Simulation summary

r2SCAN meta-GGA gives the (110) surface of Tb2Cu2In (P4/mbm) (ending in half a plane of Tb over Cu) a work function of 3.63 eV. r²SCAN+rVV10 with HSE06 band edges gives tin replacing arsenic (Sn_As) in tetragonal BaGe2As2 (P42mc) a zero-phonon line energy E_ZPL for capture of an electron by the defect with charge 0 of 0.41 eV, a Franck-Condon shift d_FC for capture of an electron by a center of charge 0 of 0.12 eV, a mean phonon energy E_ph for capture of an electron by the 0 charge state of 17 meV, a Huang–Rhys factor (lower bound) for electron capture in the 0 charge state of 7.5, a classical electron capture barrier ΔE_b (initial charge 0) of 0.17 eV and a vertical emission energy for radiative electron capture by the 0 state of 0.29 eV. r²SCAN with HSE06 band edges predicts that N on O's site in rhombohedral LaGaO3 (R-3c) has an acceptor ionization energy (0/-1) of 1.95 eV and a (0/-1) charge transition level below the CBM of 3.52 eV. r2SCAN meta-GGA predicts that the (001) surface of monoclinic lanthanum osmium oxide (La3Os2O10) (C2/m) (Os termination above 2 O, O, O, 2 La, O, O, 2 O, Os and O, from the bulk band edges) has an electron affinity (EA) of 5.99 eV.